With MACE-MPA-0 (machine-learned potential), we obtain for ilmenite-type LiTaO3 (R-3) a B_0 of 82 GPa. Measurements on LiTaO3 (trigonal, R3c) find a bulk modulus of 126.36 GPa (298 K, Hill average of measured adiabatic single-crystal elastic constants).

With PET-MAD-S 1.6+D3(BJ) (machine-learned potential), we obtain for WAsBr (#186) a cell volume per atom of 20.8 Å³/atom.